Computed values

AlIn2NSb2 (No. 119) / PBEsol / formation energy: 0.16 eV/atom
Al4CoLa (No. 51) / PET-OMat-S (machine-learned potential) / formation energy: -0.52 eV/atom
Sn2GeSSe5 (No. 8), freestanding sheet, 3L / r2SCAN+D3(BJ) (remark: doubtful) / ionization potential: 6.26 eV
beta-GaS (P63/mmc) / PBE+D3(BJ) / hole mass (harmonic mean over directions): 0.389 m_e
GaInO3 (R-3) / PBE0@PBE / computed band gap: 4.05 eV [experiment: GaInO3 (β-Ga2O3 type, C2/m): band gap 3.3 eV (approximate)]
MoWGeSi3 (No. 6) / PBEsol / volume: 13.7 Å³/atom
3R-NbS2 (No. 160), freestanding sheet, 4L / PBE+D3(BJ) / work function: 6.10 eV
NiPdGe (No. 31), neutral palladium monovacancy (V_Pd) (site 2 of 2), simulation box of 24 atoms / r2SCAN / density of states within about 0.4 eV of the Fermi level: 0.403 states/eV per atom
AgAu4(001) surface (No. 71), 22.1-Å-thick slab / PBE / mean distance to the nearest neighbour: 2.886 Å / distance between the film's outermost nuclei: 20.33 Å / shortest distance between two atoms: 2.845 Å
TaPb2ScO6 (No. 38), neutral interstitial oxygen (O_i), pure-element reservoirs, 30-atom supercell / r2SCAN / formation energy: 0.93 eV
Si3Ge5 (No. 215), arsenic-for-silicon substitution (As_Si), on 1 of 12 sublattice sites / PBEsol / substitution energy: 0.57 eV
ReNbGe4 (No. 12) / MACE-MPA-0 (machine-learned potential) / shear modulus (Hill average): 95.03 GPa / Young's modulus (Hill average): 234.6 GPa